DFT results

Within r²SCAN+rVV10, CoV₃O₆ [R3] is found to have a volume of 9.7 Å³/atom. Within r²SCAN, Mn3Al4Si2 [I4/mmm] (remark: the magnetic order is undecided) is found to have a largest atomic moment of 2.84 μB, a magnetisation of 0.24 T, a size of the spin polarisation at Fermi level of 44 % and a lead of parallel spins over the best other order of 0.0 meV per magnetic atom. Within r²SCAN+rVV10, PbSe [R3m] is found to have a formation energy of -0.50 eV/atom. When PbSe (Fm-3m) is measured, the formation enthalpy is -102.9 kJ/mol, or -0.5332 eV/atom (298 K). Within PBE, Fe7As [I4/mmm] (transition: Curie) is found to have an energy of disordered spins above the order of 160 meV per spin, a share of their size that disordered spins keep of 88 % and a change of pressure as the spins disorder of -2.7 GPa. Within PBE, PbTiB₂O₆ [Pmn2₁] is found to have a formation energy of -2.33 eV/atom. Within r²SCAN+rVV10, GdAsO₄ [Cmcm] (remark: the magnetic order is undecided) is found to have a largest atomic moment of 6.87 μB, a magnetisation of 0.00 T and a lead of parallel spins over the best other order of 0.0 meV per magnetic atom. Within r²SCAN, NbPtB [Pnma] is found to have a bulk modulus of 264 GPa. Within PBE, Ti₃Mo₂C₅ [R-3m] is found to have a bulk modulus of 288 GPa.